Simulation summary

When Mn on Si's site in diamond cubic Si (space group Fd-3m) (charge +1, spin 1, about Td symmetry, nucleus: Mn with 4 Si at 2.48 to 2.49 Å, part of the defect and with the most spin) is calculated with PBEsol on HSE06 geometries (remark: not checked against measurements; may be spin-contaminated), the quadrupole coupling eQVzz/h of ⁵⁵Mn is 0.00 MHz.
We ran PBEsol on HSE06 geometries on Mn on Si's site in 4H-SiC (space group P63mc) (4H polytype, charge 0, spin 3/2, on the hexagonal site of Si, about C3v symmetry, nucleus: Mn with 4 C at 1.96 to 2.00 Å, part of the defect and with the most spin) (remark: not checked against measurements; may be spin-contaminated) and found that its quadrupole coupling eQVzz/h of ⁵⁵Mn is -82.0 MHz.